crystal & space group & case & method & remark & surface formation energy [J/m²] \\
\hline
SrMnO$_{2}$ & Pna2$_{1}$ & (210) facet & r2SCAN & - & 0.77 \\
Mn3Ni24Ge5 & Pm-3m & (111) surface & r2SCAN & - & 1.84 \\
Ta$_{4}$C$_{3}$ & P4$_{1}$22 & (111) facet & r2SCAN & - & 2.89 \\
Pd$_{2}$PtCuHg$_{2}$ & P4mm & (110) facet & r2SCAN & - & 1.12 \\
C$_{26}$H$_{26}$O$_{2}$N$_{10}$S$_{14}$ & P$\bar{1}$ & (001) facet & r2SCAN+D4 & - & 0.17 \\
BaLaNbVO6 & R-3 & (10-14) surface & r2SCAN & - & 1.27 \\
Na$_{2}$O & Fm$\bar{3}$m & (110) facet & r2SCAN & - & 0.60 \\
Fe$_{6}$CoRhPt & P$\bar{3}$m1 & (01$\bar{1}$1) facet & r2SCAN & - & 2.43 \\
CdCr2SeS3 & Imm2 & (103) surface & r2SCAN & may be polar & 0.82 \\
Li$_{2}$Mn$_{2}$GaTe$_{5}$ & P1 & (10$\bar{2}$) facet & r2SCAN & - & 0.36 \\
NbWFe$_{4}$ & P6$_{3}$mc & (10$\bar{1}$2) facet & PBEsol & - & 3.50 \\
Na$_{6}$Li$_{5}$Cu$_{3}$SnTe$_{9}$ & C222$_{1}$ & (510) facet & r2SCAN & - & 0.31 \\
Nb$_{2}$W$_{3}$Mo$_{4}$ & P$\bar{3}$m1 & (21$\bar{3}$3) facet & r2SCAN & - & 3.29 \\
AcMgAgBiAs & P3m1 & (11-20) surface & r2SCAN+rVV10 & - & 0.83 \\
Mn5GeB2 & I4/mcm & (103) surface & r2SCAN & - & 1.94 \\
ScNiCuAl & F-43m & (210) surface, no spin & r2SCAN & perhaps lowered by a distortion & 1.79 \\
ZrPd$_{2}$Pt & Cmcm & (041) facet & r2SCAN & - & 1.95 \\
K$_{2}$NaScO$_{3}$ & Cmme & (111) facet & r2SCAN & - & 0.64 \\
VP & I41md & (001) surface & r2SCAN & - & 2.46 \\
NaCuHfS3 & Cmcm & (010) surface & r2SCAN & - & 0.31 \\
NaCdBi & Pnma & (010) surface & r2SCAN+rVV10 & - & 0.48 \\
Co$_{15}$Ni$_{2}$Pd & P$\bar{6}$2m & (11$\bar{2}$1) facet & r2SCAN & - & 2.37 \\
Ta12Mn12C5 & Imm2 & (010) surface & r2SCAN & - & 2.77 \\
Mg$_{2}$V$_{3}$Mo$_{6}$N$_{12}$ & P$\bar{3}$1m & (10$\bar{1}$2) facet & PBEsol & - & 2.11 \\